Computed values

HfTi2Te6 (P-31m), sheet, 4 layers | rVV10 | energy of cleavage 0.50 J/m²
orthorhombic Cs2 Te3 (Immm), neutral Cs self-interstitial (Cs_i), 35-atom cell | DFT-r2SCAN | maximum atomic displacement in the host lattice 1.550 Å
monoclinic Ag4 Au3 (C2/m) | DFT-PBEsol | volume 17.2 A^3/atom
hexagonal Hf3 N4 Y1 (P63/mmc), neutral vacancy on the Hf sublattice (V_Hf) (site 2 of 2), 48-atom cell | DFT-r2SCAN | electronic DOS in a window of about ±0.4 eV centered on the Fermi energy 0.245 states/eV per atom
Ga2Al2NP3 (P3m1) | DFT-r2SCAN (remark: doubtful: it includes the strain energy of another functional's geometry) | ΔH_f -0.55 eV/atom
monoclinic Be1 Ru4 Sn7 (Cm), middle pair | DFT-PBEsol (remark: doubtful) | energy of the pair relative to the two isolated defects -0.297 eV
hexagonal La1 P1 Pd1 (P63/mmc) | DFT-r2SCAN (remark: doubtful: the k-mesh, or the interpolation on it, may be too coarse) | lattice constant c 7.991 Å [measured: a = 4.269, c = 7.909 Å (Ni2In type)]
hexagonal La3 Sb5 Ti1 (P63/mcm) | r2SCAN+SOC | electronic DOS in a window of about ±0.4 eV centered on the Fermi energy 0.315 states/eV per atom
monoclinic Al5 In1 Pt4 (Cm) | PET-OMat-S (machine-learned potential) | K_0 142 GPa
orthorhombic Co1 Hf1 Si1 (Pnma), (0 0 1) face, 7.0 Å film | HISS | electronic DOS in a window of about ±0.2 eV centered on the Fermi energy 0.685 states/eV per atom
Sr2BiSbO6 (R3) | DFT-PBEsol (remark: doubtful: the cell and its end members may not have kept one structure) | ΔE_mix vs. R3 SrBiO3 and R3 SrSbO3 -130.9 meV/atom
LaCu2Zn4 (I4/mmm), Ca substituting for La, 1 in 4 | DFT-PBEsol | ΔE_sub 0.09 eV
trigonal As1 Hf4 P1 Sb2 (P-3m1), neutral As self-interstitial (As_i), 32-atom cell | DFT-r2SCAN | maximum atomic displacement in the host lattice 0.446 Å
Y2Pd6B (Fm-3m), neutral Y vacancy, 36-atom cell, from the pure elements | DFT-HSE06 (remark: doubtful: it includes the strain energy of another functional's geometry) | defect formation enthalpy ΔH_f 2.88 eV
WTiSiGe3 (C2), (100) surface, 8.4 Å film | DFT-r2SCAN | average nearest-neighbour interatomic distance 2.565 Å | extent of the slab's atomic coordinates along the surface normal 7.291 Å | shortest interatomic distance 2.521 Å
hexagonal Hf2 Si1 (P-62m) | DFT-r2SCAN | electronic DOS in a window of about ±0.2 eV centered on the Fermi energy 0.375 states/eV per atom